Calculated properties

calcium gold germanide CaAu3Ge (P4/nmm) by r2SCAN => density of states at the Fermi level 0.41 per eV per atom
C8H10ClNO3 (P-1) by r2SCAN+rVV10 => formation energy from the elements -0.41 eV/atom
Mn2SiO5 (Pnnm) by HSE06 => calculated E_gap 2.87 eV
intermetallic Y3Rh2Ir7 (R-3m) by r2SCAN => density of states at the Fermi level 0.89 per eV per atom